Calculated properties

- C2 Si1 Ta1 (space group #156): MACE-MPA-0 (machine-learned potential) bulk modulus 169 GPa
- cubic magnesium stannide: PET-OMAD-S (machine-learned potential) bulk modulus 45 GPa; vs observed: bulk modulus 41.66 GPa (298 K, adiabatic)